According to MACE-MPA-0 (machine-learned potential), tetragonal Ti4IrAu (space group P4/mmm, No. 123) (remark: without LO-TO splitting) has a highest phonon wavenumber at q = 0 (without LO–TO splitting) of 332 1/cm.